{"formula": "bare Ru(0001)", "case": "surface Ru atom (bonded to 9 Ru, and to F of the adsorbate; level with the adsorbate-free surface's top heavy atom; one of 2 alike) beside intact adsorbed hexafluorobutadiene, coverage 0.99 per nm²", "xc": "r²SCAN+rVV10", "Ru-Ru bond length (min) [Å]": 2.56, "Ru-Ru bond length (max) [Å]": 2.76, "Ru–F(ads) bond length [Å]": 2.41}